Calculated properties

DFT (PBE) predicts that the (11-20) ordered Cd0.2Hg0.2Zn0.6S surface (R3m) (3.9 Å thick film) has an ionization energy of 6.03 eV.